[hybrid DFT (HSE06)] Ca2Pt2Pd2P3 (I-4m2) (remark: doubtful: it includes the strain energy of another functional's geometry): formation energy from the elements = -1.10 eV/atom
[DFT (PBEsol)] Co2Ti3Ge4 (C2/m): formation energy from the elements = -0.54 eV/atom
[MACE-MPA-0 (machine-learned potential)] HfSe5 (Cmcm), 2D slab, 1 layer (remark: doubtful: it includes the strain energy of another functional's geometry): formation energy from the elements = -0.61 eV/atom
[r2SCAN+D3(BJ)] V3Te2Se4 (Cm): formation energy from the elements = -0.65 eV/atom
[r2SCAN+D3(BJ)] vanadium(IV) selenide (R3m): formation energy from the elements = -0.84 eV/atom
[MACE-MPA-0 (machine-learned potential)] Mn2CoNi (C2/m): formation energy from the elements = -0.02 eV/atom
[DFT (PBEsol)] ordered In0.5Ga0.5AlO3 (C2/c): formation energy from the elements = -2.34 eV/atom
[hybrid DFT (HSE06)] Pd5Au (Cmmm) (remark: doubtful: it includes the strain energy of another functional's geometry): formation energy from the elements = -0.05 eV/atom